r2SCAN meta-GGA gives an As dangling bond (backed by one Al, one Ga and one In) with added OH near the interface of Al2O3 on As-terminated In0.5Ga0.5As(001) (depth 0.8 Å in In0.5Ga0.5As from interface 2, between its lower As-terminated (001) face and Al2O3) (remark: one site in one model; the defect moves or rebonds away from this site; the site was built around H, so may be tight; a lower structure may be missing; the passivant doesn't stay bonded at the defect; not checked against measurements) a passivation reaction energy (negative if exothermic) exchanging atoms with O2 molecules and H2 molecules (Fermi level at mid-gap of In0.5Ga0.5As) of -3.06 eV and a passivation reaction energy (negative if exothermic) from H2O, releasing 1/2 H2 (Fermi level at mid-gap of In0.5Ga0.5As) of -0.57 eV. r2SCAN meta-GGA gives an In dangling bond (backed by two As and one O) with added OH near the interface of HfO2 on In-terminated InAs(001) (interface 1 (cation-terminated upper (001) face of InAs under HfO2), 0.2 Å into InAs) (remark: one site in one model; the site was built around H, so may be tight; a lower structure may be missing; the passivant also bonds to other atoms; a nearby site is lower; a lower state of another sort isn't counted; not checked against measurements) a passivation reaction energy (negative if exothermic) exchanging atoms with O2 molecules and H2 molecules (Fermi level at mid-gap of InAs) of -2.84 eV and a passivation reaction energy (negative if exothermic) from H2O, releasing 1/2 H2 (Fermi level at mid-gap of InAs) of -0.36 eV. r2SCAN meta-GGA gives a Si dangling bond (backed by one Ge, one O and one Si) with added OH near the interface of HfO2/SiO2 on Si0.75Ge0.25(001) strained to Si (0.6 Å into the Si0.75Ge0.25 from interface 1, its upper (001) face against SiO2) (remark: one site in one model; the site was built around H, so may be tight; a lower structure may be missing; not checked against measurements) a passivation reaction energy (negative if exothermic) exchanging atoms with O2 molecules and H2 molecules (Fermi level at mid-gap of Si0.75Ge0.25) of -4.49 eV and a passivation reaction energy (negative if exothermic) from H2O, releasing 1/2 H2 (Fermi level at mid-gap of Si0.75Ge0.25) of -2.00 eV. HSE06 hybrid DFT predicts that a Si dangling bond (backed by two Si and one Ge, a model of the Pb1 centre) with added OH near the interface of SiO2 on fully strained Si0.75Ge0.25(001) (a∥ = a_Si) (Si0.75Ge0.25 side of interface 1, d = 1.0 Å) (remark: one site in one model; the site was built around H, so may be tight; a lower structure may be missing; not checked against measurements) has a passivation reaction energy (negative if exothermic) exchanging atoms with O2 molecules and H2 molecules (Fermi level at mid-gap of Si0.75Ge0.25) of -3.81 eV and a passivation reaction energy (negative if exothermic) from H2O, releasing 1/2 H2 (Fermi level at mid-gap of Si0.75Ge0.25) of -1.20 eV.